DFT results

| Crystal | Space group | System | Theory | Volume per atom [Å3/atom] |
|---|---|---|---|---|
| ordered Ca0.5Sr0.5TiO3 | P4/mmm, no. 123 | pressure: 6 GPa | r2SCAN | 11.4 |
| VNbCo6 | P4/mmm, no. 123 | - | SevenNet-l3i5 (machine-learned potential) | 11.6 |